Within PBEsol, Cd replacing Na (Cd_Na) in NaOH (#57) (on 1 of 8 sublattice sites) is found to have an energy of substitution of 2.90 eV.
Within MACE-MPA-0 (machine-learned potential), chalcopyrite ZnGeP2 is found to have a formation energy per atom of -0.22 eV atom⁻¹. Experimentally, it has a formation enthalpy of -0.251 eV/atom.
Within PBE, Co4AlSiO8 (F-43m) is found to have a V/N of 9.9 Å³ per atom.
Vanadium replacing Ta in IrTaO4 (#31) (on 1 of 4 sublattice sites) was studied in vdW-DF-cx, where its energy of substitution equals 0.30 eV.